{"formula": "AlBr2_ads on molybdenum (110)", "xc": "rev-vdW-DF2", "remark": "some starts fell apart, so it may be short-lived", "minimum adsorbate–surface Al–Mo distance [Å]": 2.64, "minimum adsorbate–surface Br–Mo distance [Å]": 2.92, "intra-adsorbate Al–Br bond length [Å]": 2.39}
{"formula": "gas-phase dissociation MeSH → CH3 + SH", "case": "parent molecule: methanethiol", "xc": "CCSD(T)//ωB97X-D3(BJ)", "remark": "not checked against measurements", "D_0 [eV]": 3.10}
{"formula": "bare Ru(0001) surface", "case": "surface Ru atom (bonded to 9 Ru, and to O of the adsorbate; level with the adsorbate-free surface's top heavy atom) beside intact adsorbed BuOH, adsorbed at a surface density of 0.99 × 10¹⁴ per cm²", "xc": "RPBE ΔSCF on r²SCAN+rVV10 geometries", "remark": "its lab check passed, but had no case like this", "Fermi-referenced Ru 3d5/2 XPS binding energy calibrated to a single measured peak [eV]": 279.81, "Ru 3d5/2 BE shift from the substrate signal [eV]": -0.18}
{"formula": "a-Al2O3 (7.2 OH/nm²)", "case": "O atom (bonded to C and Si, and to Al of the surface) of intact adsorbed SiMe3(OMe), adsorbed at a surface density of 0.90 × 10¹⁴ per cm²", "xc": "HSE06 ΔSCF on r²SCAN+rVV10 geometries", "remark": "its lab check passed, but had no case like this; one small patch, and a learned potential made the glass; the surface is metastable, as it has a lower form", "O 1s core-level binding energy (CLBE, from the surface's pre-adsorption vacuum level, aligned to one measured peak) [eV]": 538.58, "O 1s BE shift from the substrate signal [eV]": 2.59}
{"formula": "W(110) surface covered by half a monolayer of oxygen on triply coordinated sites in a (2×1) pattern", "case": "tetrakis(dimethylamido)hafnium adsorbed, 1.13 nm² periodic slab model", "xc": "rev-vdW-DF2//r²SCAN+rVV10", "remark": "not checked against measurements; the adsorbed molecule has a nearly broken bond", "non-dissociative adsorption energy (negative if bound) [eV]": -2.46}
{"formula": "amorphous WO3 surface bearing 4.1 OH groups per square nanometer, a model of the native oxide on W metal", "case": "reaction O-H* + Ru(EtCp)2 → O-Ru(EtCp)* + EtCpH (Ru(EtCp)2 = bis(ethylcyclopentadienyl)ruthenium) at a full inhibitor layer of trimethoxy(propyl)silane (bound by Si(nPr)(OMe)3 + H* → SiC5H13O2* + CH4O; 2.0 per nm²), less one molecule per cell,, cell footprint 1.46 nm², gas pressure set to 10 Pa", "xc": "transition-state theory on rev-vdW-DF2//r²SCAN+rVV10", "remark": "not checked against measurements; from a constrained structure, not a true saddle; one patch of a glass that a learned potential made; with estimated vibrations", "activation energy for reaction out of the adsorbed state from the Arrhenius equation at 250 °C [eV]": 1.15, "log10 of the first-order rate constant for reaction of the adsorbed species, in s⁻¹, at 250 °C": 2.1, "log10 of the reactive sticking coefficient at 250 °C": -9.2}
{"formula": "the aqueous cleavage of the Si-Si bond of Si(OH)3-SiH2CH3 (a cluster model of carbon-doped silicon) by OH⁻", "case": "3 further explicit waters, etchant at 1 mol/L, an alternative to the lowest path found, associative path", "xc": "ωB97M-V/SMD//B3LYP-D4", "remark": "this method missed its lab check", "ΔG‡(25 °C, largest rise from reactants or any earlier minimum) [kJ/mol]": 47.4}
{"formula": "gas-phase reaction In(SiMe3)Cl2 → InCl2 + SiMe3", "xc": "PBE0-D3(BJ)", "interatomic distance from indium to the silicon atom of the leaving ligand in the reactant [Å]": 2.579, "total Mayer-Wiberg bond order to the leaving ligand": 0.85, "relaxed bond stiffness (inverse compliance) of the bond being cleaved [N/m]": 115, "q_Bader(LG), reactant (LG = leaving group) [e]": 0.21, "unrelaxed electronic dissociation energy [kJ/mol]": 275}
{"formula": "the aqueous cleavage of the Ge-Ge bond of GeH2(GeH3)-GeH3 (a cluster model of germanium) by HO2⁻ (keeping its O-O bond)", "case": "3 further explicit waters, etchant at 1 mol/L, an alternative to the lowest path found, associative path", "xc": "ωB97M-V/SMD//B3LYP-D4", "remark": "this method missed its lab check; rough, as a constrained structure stands in for a saddle; ωB97M-V's barriers for Ge and SiGe are far above those from measured etch rates", "ΔG‡(25 °C, largest rise from reactants or any earlier minimum) [kJ/mol]": 105.6}
{"formula": "Ge", "sg": "Fd-3m", "case": "ordered alloy with Si on 1 of 2 Ge sites, neutral GeSi cell of symmetry F-43m, in shear on (111) along [11-2], other stresses relaxed", "xc": "DFT-r2SCAN", "shear stress (true) at 1.4% applied shear strain [GPa]": 0.76, "shear stress (true) at 3.5% applied shear strain [GPa]": 1.84, "shear stress (true) at 7% applied shear strain [GPa]": 3.49, "shear stress (true) at 10.5% applied shear strain [GPa]": 4.88, "shear stress (true) at 14% applied shear strain [GPa]": 5.95, "shear stress (true) at 17.5% applied shear strain [GPa]": 6.75}
{"formula": "gas-phase ligand exchange Ru(Me-amd)2(CO)2 + Si2H6 → RuH(Me-amd)(CO)2 + CH3NC(CH3)N(CH3)SiH2SiH3", "case": "Me-amd: N,N'-dimethylacetamidinate", "xc": "r²SCAN-D4//ωB97X-D3(BJ)", "remark": "not checked against measurements", "ΔHTS (298 K, singlet, step 1 of 2, vs. separated reactants) [kJ/mol]": 56.3}
{"formula": "m-ZrO2", "case": "Na at an interstitial site (Na(i))", "xc": "DFT-HSE06", "remark": "a lower state may be missing; this method missed its lab check on levels", "zero-phonon line for hole capture in charge state 0 [eV]": 5.02, "lattice reorganization energy λ (h⁺ capture, initial q = 0) [eV]": 0.86, "avg. phonon energy (h⁺ capture at q = 0) [meV]": 67, "Huang–Rhys factor (lower bound) for hole capture in the 0 charge state": 12.7, "classical activation energy for non-radiative capture of a hole by the defect with charge 0 [eV]": 5.04, "free-to-bound emission peak (radiative hole capture, initial q = 0) [eV]": 4.16}
{"formula": "formation of the TaF3(NCO)⁺/F⁻ ion pair in electron collisions with free TaF4(NCO) molecules", "xc": "PBE0-D3(BJ)//ωB97X-D3(BJ)", "remark": "not checked against measurements", "thermodynamic energy threshold E_thr at 0 K [eV]": 9.74}
{"formula": "second transition state in the aqueous oxidation of the Si-C bond of Si(OSiH3)3-CH3 (a cluster model of a low-k organosilicate) by peracetic acid", "case": "3 further explicit waters, etchant at 1 mol/L, multistep oxidation; at this point: C-O forms, Si-C breaks, O-O breaks and H transfer", "xc": "B3LYP-D4/C-PCM", "interatomic distance r(Si-C) for the bond to the departing group [Å]": 2.049, "imag. freq. (abs. value) [cm⁻¹]": 513}
{"formula": "H interstitial in amorphous In-Ga-Zn-O (In:Ga:Zn = 1:1:4)", "case": "number of atoms: 156, sample index: 3, Fermi level: CBM, reference: ½H2", "xc": "HSE06 (relaxed in HSE06)", "remark": "a learned potential made the glass; the activation energy is too high, to judge by measurements", "sum of the lowest formation energy and the long-range migration barrier, charge +1 [eV]": 0.31}
{"formula": "H interstitial in an amorphous In-Zn mixed oxide (In:Zn = 1:1 by moles of metal)", "case": "N = 162 atoms, sample 6", "xc": "HSE06 (relaxed in HSE06)", "remark": "a learned potential made the glass; the activation energy is too high, to judge by measurements; the highest saddle's energy is only estimated", "long-range migration barrier from the lowest-energy site, charge state +1 [eV]": 1.18}